When ordered BaSe1.5S0.5 (P1) is calculated with mBEEF, the hole mass (harmonic mean over directions) is 1.306 m_e.

When Al3InAsSb3 (R3m) is calculated with r²SCAN (remark: doubtful: the gap is so narrow that the bands may be inverted), the hole mass (harmonic mean over directions) is 0.156 m_e.

When Y3Lu3WO12 (R3) is calculated with BEEF-vdW (remark: doubtful), the hole mass (harmonic mean over directions) is 2.187 m_e.

We ran r²SCAN on Y2CsRbSe4 (P-6m2) and found that its hole mass (harmonic mean over directions) is 0.644 m_e.

When BiSbTe2Br2 (Pm) is calculated with GLLB-SC, the hole mass (harmonic mean over directions) is 0.846 m_e.

We ran r²SCAN on SnCeO4 (P4/mmm) (superlattice with 1/1 periodicity) (remark: doubtful) and found that its hole mass (harmonic mean over directions) is 1.395 m_e.

When Pb2MgSSe2 (P-3m1) is calculated with optB88-vdW, the hole mass (harmonic mean over directions) is 0.201 m_e.

When Sr4N2HI (R-3m) is calculated with PBEsol (remark: doubtful), the hole mass (harmonic mean over directions) is 3.177 m_e.

We ran r2SCAN+SOC on SnFeMnNb (F-43m) (remark: doubtful: the gap is so narrow that the bands may be inverted) and found that its hole mass (harmonic mean over directions) is 0.564 m_e.

We ran MGGAC on ZnPbSrO2ICl (Cm) and found that its hole mass (harmonic mean over directions) is 0.969 m_e.

When BAl6Sb6As (R3m) is calculated with HSE06 (remark: doubtful: the gap is so narrow that the bands may be inverted), the hole mass (harmonic mean over directions) is 0.169 m_e.

When AlB2P2As (I-4m2) is calculated with r2SCAN-L, the hole mass (harmonic mean over directions) is 0.304 m_e.

We ran PBEsol on GaCu2BSe4 (I-4) and found that its hole mass (harmonic mean over directions) is 0.368 m_e, its shear modulus (Hill average) is 38.75 GPa, its Young's modulus (Hill average) is 100.6 GPa, its highest zone-centre vibration of the computed cell is 540.6 cm⁻¹, its energy of mixing from CuGaSe2 and CuBSe2 in the I-42d structure is 10.19 meV/atom and its Poisson's ratio (Hill average) is 0.298.

When ZnInGaTe4 (I-4) is calculated with PBEsol, the hole mass (harmonic mean over directions) is 0.166 m_e, the shear modulus (Hill average) is 18.94 GPa, the Young's modulus (Hill average) is 47.62 GPa, the elastic constant C11 is 49.04 GPa and the elastic constant C12 is 26.32 GPa.

When Rb2LiNaS2 (C2) is calculated with PBEsol (remark: doubtful), the hole mass (harmonic mean over directions) is 0.871 m_e.

We ran LDA on Sr3ZnO4 (Cmmm) (remark: doubtful) and found that its hole mass (harmonic mean over directions) is 1.090 m_e.

When Hg2Mg3Se3Te2 (Cm) is calculated with LDA (remark: doubtful: the gap is so narrow that the bands may be inverted), the hole mass (harmonic mean over directions) is 0.388 m_e.

We ran PBEsol on KBaI3 (Cmcm) and found that its hole mass (harmonic mean over directions) is 1.136 m_e and its highest zone-centre vibration of the computed cell is 113.3 cm⁻¹.

We ran SCAN on MgHg2SSe2 (Cmc21) and found that its hole mass (harmonic mean over directions) is 0.233 m_e.

When Zn3Cd2S2Se3 (R3m) is calculated with LDA, the hole mass (harmonic mean over directions) is 0.282 m_e.

When TaRb3Se2Po2 (Fmm2) is calculated with r²SCAN, the hole mass (harmonic mean over directions) is 0.860 m_e.

When half-Heusler NbIrGe (F-43m) is calculated with PBEsol (remark: doubtful), the hole mass (harmonic mean over directions) is 0.660 m_e.

We ran r2SCAN+D3(BJ) on V2MgCl6 (C2/m) (remark: not the ground state; doubtful) and found that its hole mass (harmonic mean over directions) is 5.508 m_e.

When Hf3S4Se2 (Cm) is calculated with rVV10, the hole mass (harmonic mean over directions) is 0.420 m_e, the shear modulus (Hill average) is 24.26 GPa, the Young's modulus (Hill average) is 59.98 GPa, the highest zone-centre vibration of the computed cell is 307.5 cm⁻¹ and the Poisson's ratio (Hill average) is 0.236.